compound  system  theory  remark  result
V_O–2H complex near the a-SiO2/β-Ga2O3(-201) interface  1.0 Å inside β-phase Ga2O3 from interface #1  HISS  one site in one model; includes a wider rearrangement of the stack; its depth differs with its charge; the same calculation in HSE06 missed its lab check  ε(+2/0) − E_VBM(β-Ga2O3) 3.94 eV
V_O–2H complex near the a-Al2O3/β-Ga2O3(-201) interface  3.3 Å inside β-phase Ga2O3 from interface #1  r²SCAN  one site in one model; the passivant doesn't stay bonded at the defect; includes a wider rearrangement of the stack; its depth differs with its charge; the same calculation in HSE06 missed its lab check  ε(+4/+2) − E_VBM(β-Ga2O3) 0.87 eV